Computed values

crystal, system, method, remark, net spin on all the Hf atoms [electrons], net spin on all the Lu atoms [electrons], net spin on all the O atoms [electrons]
monoclinic HfO2, "lutetium at the hafnium position (LuHf), charge +1, spin 1, about C1 symmetry", PBEsol on HSE06 geometries, "a lower, rearranged state exists", -0.07, 0.03, 2.04